Calculated properties

O₃ on the (111) surface of copper; rev-vdW-DF2 (remark: this method missed its lab check; some starts fell apart, so it may be short-lived); adsorption energy (negative if bound) -2.43 eV; formation energy (against H2O(g) and H2(g)) 6.16 eV
NH₃ adsorbate on Si–H-functionalized α-cristobalite SiO₂(101) (Si–H: 4.9 nm⁻²), coverage 0.61 per nm², intact; RPA@PBEsol//r2SCAN+rVV10 (remark: not checked against measurements); adsorption energy (negative if bound) -0.15 eV
Ta(NtBu)(NEt2)3 adsorbed on bare monoclinic HfO2(-111), coverage 0.57 per nm², intact; RPBE-D3//r2SCAN+rVV10 (remark: not checked against measurements); adsorption energy (negative if bound) -2.19 eV
HF on the Si/Ti-terminated C54 TiSi₂(131) surface (a < b < c setting); r2SCAN+rVV10//rev-vdW-DF2 (remark: the same calculation in rev-vdW-DF2 missed its lab check); adsorption energy (negative if bound) -0.90 eV
SiH2F2 adsorbed on Si-terminated ZrSi2(021) (axes c < a < b); RPBE//rev-vdW-DF2 (remark: the same calculation in rev-vdW-DF2 missed its lab check); adsorption energy (negative if bound) 0.16 eV; formation energy (against HF(g), SiH4(g) and H2(g)) -2.06 eV
β-phase Si₃N₄(0001) with 6.0 NH₂ and 6.0 NH per square nanometre and SO₂ adsorbed on it, coverage 0.67 per nm², intact; rev-vdW-DF2//r2SCAN+rVV10 (remark: not checked against measurements); adsorption energy (negative if bound) -0.60 eV
Al(CH₃)₂F adsorbed on Al-terminated γ-TiAl(110); optB88-vdW//rev-vdW-DF2 (remark: the same calculation in rev-vdW-DF2 missed its lab check); adsorption energy (negative if bound) -1.39 eV; formation energy (against Al(s), CH4(g), HF(g) and H2(g)) -1.73 eV
ZrCl4 adsorbed on Si(111), with one H on each top Si atom, coverage 0.87 per nm², intact; CCSD(T)-corrected RPA+rSE//r2SCAN+rVV10 (remark: not checked against measurements); adsorption energy (negative if bound) -0.40 eV
SiF₂ adsorbed on the Co/Si termination of CoSi(100); rev-vdW-DF2 (remark: this method missed its lab check); adsorption energy (negative if bound) -2.13 eV; formation energy (against HF(g), SiH4(g) and H2(g)) -3.23 eV
H₂O₂ on an unpassivated Si₀.₅Ge₀.₅(100) film surface, buckled dimers, primitive (2×2) reconstruction, coverage 0.82 per nm², intact; RPBE-D3//r2SCAN+rVV10 (remark: the same calculation in r2SCAN+rVV10 missed its lab check; one random arrangement of the alloy; at best metastable, as a reacted form is lower in r2SCAN+rVV10); adsorption energy (negative if bound) -0.62 eV
CH2CHCHCH2 adsorbed on Ru(10-15); rev-vdW-DF2 (remark: this method missed its lab check); adsorption energy (negative if bound) -3.16 eV; formation energy (against CH4(g) and H2(g)) 1.61 eV
HfCp2Me2 adsorbed on bare monoclinic WO3(001), coverage 0.92 per nm², intact; RPBE-D3//r2SCAN+rVV10 (remark: not checked against measurements; at best metastable, as a reacted form is lower in r2SCAN+rVV10); adsorption energy (negative if bound) -1.09 eV
MoCl5 adsorbed on Si-terminated tetragonal MoSi2(112) precovered with 19.4 Mo per nm², 1.24 nm² cell; r2SCAN+rVV10//rev-vdW-DF2 (remark: the same calculation in rev-vdW-DF2 missed its lab check on clean surfaces; the surface itself rearranges; the layer rearranges into a lower form than its reference; an adsorbed state may be short-lived; it may split as it lands); adsorption energy (negative if bound) -8.96 eV
adsorption system of MoOCl₄ on hydroxylated Al₂O₃(0001) (α phase), 15.3 bridging OH nm^-2, coverage 0.73 per nm², intact; ωB97M-V//r2SCAN+rVV10 (remark: not checked against measurements; a bond of the surface opens); adsorption energy (negative if bound) -0.81 eV
AlMe3 adsorbed on AlN(10-10), with one NH2 on each top Al and one H on each top N, coverage 1.08 per nm², intact; r2SCAN+rVV10 (remark: not checked against measurements; counts from the monomer, though the vapour can be largely dimers); adsorption energy (negative if bound) -1.46 eV
MoF₆ adsorbed on the clean anatase TiO₂(101) surface, coverage 0.86 per nm², intact; RPA@PBEsol//r2SCAN+rVV10 (remark: not checked against measurements; at best metastable, as a reacted form is lower in r2SCAN+rVV10); adsorption energy (negative if bound) -0.39 eV
HCHO adsorbed on Si-terminated CoSi2(111); optB88-vdW//rev-vdW-DF2 (remark: the same calculation in rev-vdW-DF2 missed its lab check); adsorption energy (negative if bound) -1.23 eV; formation energy (against CH4(g), H2O(g) and H2(g)) 1.03 eV
surface-bound C₂H₄ on aluminum-terminated θ-CuAl₂(001); optB88-vdW//rev-vdW-DF2 (remark: the same calculation in rev-vdW-DF2 missed its lab check); adsorption energy (negative if bound) -1.24 eV; formation energy (against CH4(g) and H2(g)) 1.08 eV
HfI₄ on the TiN(111) surface with a full monolayer of O substituting for the next N layer, coverage 1.08 per nm², intact; rev-vdW-DF2 (remark: not checked against measurements; an idealized termination; at best metastable, as a reacted form is lower in r2SCAN+rVV10; a bond of the surface opens); adsorption energy (negative if bound) -0.48 eV
Ni(acac)2 adsorbed on Ni/Si-terminated NiSi(111) precovered with 2.6 H per nm², 1.54 nm² cell, acac: acetylacetonate; r2SCAN+rVV10//rev-vdW-DF2 (remark: the same calculation in rev-vdW-DF2 missed its lab check on clean surfaces); adsorption energy (negative if bound) -2.53 eV
SF₆/m-ZrO₂(-111) adsorption system, fluorinated surface with 18.0 fluorine atoms/nm², coverage 0.75 per nm², intact; rev-vdW-DF2//r2SCAN+rVV10 (remark: not checked against measurements; the surface is metastable, as it has a lower form); adsorption energy (negative if bound) -0.20 eV
atomic O adsorbed on bare wurtzite ZnO(10-10), coverage 0.75 per nm²; ωB97M-V//r2SCAN+rVV10 (remark: not checked against measurements; a bond of the surface opens); adsorption energy (negative if bound) -1.73 eV; adsorption energy (against half a free O2 molecule) 0.95 eV
Hacac adsorbed on Pt(111), Hacac: acetylacetone (enol); RPBE//rev-vdW-DF2 (remark: the same calculation in rev-vdW-DF2 missed its lab check); adsorption energy (negative if bound) 0.52 eV; formation energy (against CH4(g), H2O(g) and H2(g)) 6.64 eV
Ti(OiPr)4 adsorbed on amorphous InGaZnO4 with 6.9 OH per nm², coverage 0.43 per nm², intact; RPBE-D3//r2SCAN+rVV10 (remark: not checked against measurements; partly dissociated, with a bond stretched by over 18%; one small patch, and a learned potential made the glass; the surface is metastable, as it has a lower form; a bond of the surface opens); adsorption energy (negative if bound) -2.36 eV
HCl adsorbed on N-precovered Rh(111) with 6.0 N atoms per nm², 1.01 nm² cell; RPBE//rev-vdW-DF2 (remark: the same calculation in rev-vdW-DF2 missed its lab check on clean surfaces; the layer has a lower arrangement that the search missed); adsorption energy (negative if bound) 0.03 eV; change in adsorption energy from the clean surface (positive if weaker) -0.13 eV
HCl adsorbed on Si-terminated TaSi2(10-12); RPBE//rev-vdW-DF2 (remark: the same calculation in rev-vdW-DF2 missed its lab check); adsorption energy (negative if bound) 0.01 eV
Al(CH3CH(CH2)CH3)2(iPr-amd) adsorbed on Al/Co-terminated CoAl(110), iPr-amd: N,N'-diisopropylacetamidinate; r2SCAN+rVV10//rev-vdW-DF2 (remark: the same calculation in rev-vdW-DF2 missed its lab check; the slab's lower magnetic state isn't used); adsorption energy (negative if bound) -1.90 eV; formation energy (against Al(s), CH4(g), NH3(g) and H2(g)) 10.12 eV
InMe3 adsorbed on a free monolayer of WSe2, coverage 0.66 per nm², intact; RPBE-D3//r2SCAN+rVV10 (remark: not checked against measurements); adsorption energy (negative if bound) -0.65 eV
Ta(NMe2)5 adsorbed on bare Mo(110), coverage 0.89 per nm², intact; r2SCAN+rVV10 (remark: this method missed its lab check; partly dissociated, with a bond stretched by over 18%; at best metastable, as a reacted form is lower in r2SCAN+rVV10); adsorption energy (negative if bound) -2.59 eV
AlBr2Cl adsorbed on Al-terminated Al3Ti(110); optB88-vdW//rev-vdW-DF2 (remark: the same calculation in rev-vdW-DF2 missed its lab check); adsorption energy (negative if bound) -2.14 eV; formation energy (against Al(s), HBr(g), HCl(g) and H2(g)) -5.41 eV
Mo(CO)₆ adsorbate on a bare germanium (100) substrate, p(2×2) buckled-dimer surface, coverage 0.78 per nm², intact; rev-vdW-DF2//r2SCAN+rVV10 (remark: the same calculation in r2SCAN+rVV10 missed its lab check; at best metastable, as a reacted form is lower in r2SCAN+rVV10); adsorption energy (negative if bound) -0.39 eV
NH3 adsorbed on fluorinated β-Ga2O3(010), with 2.9 terminal F and 8.7 bridging F per nm², coverage 0.73 per nm², intact; HSE06-D3//r2SCAN+rVV10 (remark: not checked against measurements; the surface is metastable, as it has a lower form; a bond of the surface opens); adsorption energy (negative if bound) -2.16 eV